{"compound": "4H-SiC", "system": "chlorine substituting for carbon next to nitrogen at an interstitial site (Cl_{C}–Nᵢ), 4H polytype, charge -1, spin 1/2, on the hexagonal site of C, about Cs symmetry, nucleus: C with 4 Si at 1.85 to 1.89 Å, 4.27 Å from the atom with the most spin, mean of 2 alike", "method": "HSE", "principal ¹³C hyperfine coupling constant of smallest magnitude [MHz]": 13.1, "principal ¹³C hyperfine coupling constant of intermediate magnitude [MHz]": 13.4, "largest-magnitude principal value of the ¹³C hyperfine tensor [MHz]": 15.8, "core polarisation term of the ¹³C isotropic HFCC [MHz]": -0.48}
{"compound": "cubic diamond (C)", "system": "substitutional zirconium impurity (ZrC), charge -1, spin 1/2, about D2d symmetry, nucleus: C with 4 C at 1.51 to 1.54 Å, 5.07 Å from the atom with the most spin, mean of 8 alike", "method": "HSE", "principal ¹³C hyperfine coupling constant of smallest magnitude [MHz]": 3.38, "principal ¹³C hyperfine coupling constant of intermediate magnitude [MHz]": 3.46, "largest-magnitude principal value of the ¹³C hyperfine tensor [MHz]": 3.57, "core polarisation term of the ¹³C isotropic HFCC [MHz]": 0.16}